Compound  Symmetry  Case  Theory  Remark  Maximum local spin moment [Bohr magnetons]  measured
CuAu-I-type MnPd  -  +3.6% shear deformation between [100] and [001]  LAK  -  4.115  unstrained MnPd (CuAuI type, P4/mmm): ordered moment 4.4 μB (for Mn, 298 K, neutron diffraction)
MgCuO2  P-6m2  -  GGA-PBE  doubtful  0.240  -
hexagonal Rb3FeCo2F9  No. 194  -  r²SCAN  -  3.770  -
tetragonal Sr2NiTeO6  No. 87  -  PBE+U  -  1.800  -
monoclinic HfTi2VO8  No. 6  uniaxially strained by +1.6% along [100]  r²SCAN+D3(BJ)-ATM  -  0.785  -
cubic Mg16EuAl12  No. 217  -  PBE+U  -  6.710  -
tetragonal Mn2FePd9  No. 123  -  GGA-PBE  -  3.948  -
orthorhombic Ba2CoGaO5  No. 46  -  PBE+U  -  2.650  -